DFT results

Calculations on Ti₃TaNi₂ in #123 with r²SCAN yield an absolute value of the nuclear quadrupole coupling constant of nickel of 6.29 MHz and a maximum nickel nuclear quadrupole resonance (NQR) frequency of 3.14 MHz. With r²SCAN, we obtain for potassium hexafluorotechnetate(IV) (K₂TcF₆) in #164 an absolute value of the nuclear quadrupole coupling constant of technetium of 7.11 MHz, a maximum technetium nuclear quadrupole resonance (NQR) frequency of 1.18 MHz, a fluorine electric field gradient (Vzz) of 10.3 ×10²¹ V/m² and an EFG asymmetry parameter η at the F site of 0.10. Calculations on C₁₆H₁₄N₂O₆S₂ in #14 with r²SCAN+rVV10 yield an absolute value of the nuclear quadrupole coupling constant of sulfur of 10.6 MHz and a maximum sulfur nuclear quadrupole resonance (NQR) frequency of 5.30 MHz. Calculations on Ca(BF₄)₃ in #176 with r²SCAN yield an absolute value of the nuclear quadrupole coupling constant of boron of 0.296 MHz and a maximum boron nuclear quadrupole resonance (NQR) frequency of 0.156 MHz. Calculations on Tl₂SrCuBr₅ in #36 with r²SCAN+rVV10 yield an absolute value of the nuclear quadrupole coupling constant of copper of 9.52 MHz and a maximum copper nuclear quadrupole resonance (NQR) frequency of 5.09 MHz. Calculations on BaAu₂Zn₂ in #139 with r²SCAN yield an absolute value of the nuclear quadrupole coupling constant of zinc of 1.18 MHz and a maximum zinc nuclear quadrupole resonance (NQR) frequency of 0.353 MHz. Calculations on Sr2NiPt3Si4 in P-4m2 with r²SCAN yield an absolute value of the nuclear quadrupole coupling constant of nickel of 1.61 MHz and a maximum nickel nuclear quadrupole resonance (NQR) frequency of 0.803 MHz. Calculations on HfVSb in #139 with r²SCAN yield an absolute value of the nuclear quadrupole coupling constant of vanadium of 3.21 MHz, a maximum vanadium nuclear quadrupole resonance (NQR) frequency of 0.685 MHz, an antimony electric field gradient (Vzz) of 0.14 ×10²¹ V/m², an EFG asymmetry parameter η at the Sb site of 0.00, an absolute value of the nuclear quadrupole coupling constant of antimony of 1.86 MHz and a maximum antimony nuclear quadrupole resonance (NQR) frequency of 0.559 MHz.